crystal  functional  energy relative to the Pccn structure [meV/atom]
β-quartz germanium oxide  DFT-r2SCAN  9.22